## Hf₂CdP₂ (space group No. 99), at 10 GPa
GGA-PBEsol results
a-axis length: 4.220 Å
c-axis length: 5.847 Å
density: 8.473 g cm⁻³
average nearest-neighbor distance ⟨dNN⟩: 2.471 Å
average nearest-neighbor distance at the 4-coordinate Hf site: 2.544 Å